[GLLB-SC] Pb2HgZnS4 (space group P3m1): m_e* = 0.27 mₑ
[HISS] HgCd5S4Te2 (space group R3): m_e* = 0.15 mₑ
[r2SCAN] KTl2InF4 (space group Pm, #6): m_e* = 0.62 mₑ
[optB88-vdW] Cs2SnHgBr6 (space group R-3, #148) (remark: doubtful: the gap is so narrow that the bands may be inverted): m_e* = 0.20 mₑ
[HSE06] ScAlF6 (space group Fm-3m, #225) (remark: doubtful): m_e* = 6.31 mₑ
[LAK] ScZnPO (space group P4/nmm, #129): m_e* = 1.27 mₑ
[PBEsol] Ga2AlAsSeS2 (space group Cm, #8) (remark: doubtful: the gap is so narrow that the bands may be inverted): m_e* = 0.14 mₑ
[mBEEF] TiVSn2O8 (space group Immm) (remark: doubtful): m_e* = 4.39 mₑ
[r2SCAN] MgZnSe2 (space group R3m): m_e* = 0.16 mₑ
[r2SCAN] Ba2Y2O5 (space group Ima2, #46): m_e* = 0.55 mₑ
[r2SCAN] Ag4Zn2Si2Se5S3 (space group P1, #1): m_e* = 0.17 mₑ
[rVV10] BiSc3Te6 (space group R3m, #160) (remark: doubtful: the gap is so narrow that the bands may be inverted): m_e* = 0.63 mₑ
[AM05] Sr2Ca4Te5Se (space group C2/m, #12) (remark: doubtful): m_e* = 0.36 mₑ
[mBJ] Cd2Mg3S3Se2 (space group R3m): m_e* = 0.27 mₑ
[PBEsol] Zn4SSeTe2 (space group I-42m): m_e* = 0.10 mₑ
[LDA] Al2SbAs (space group P-4m2, #115), superlattice with a 1 + 1 repeat: m_e* = 0.13 mₑ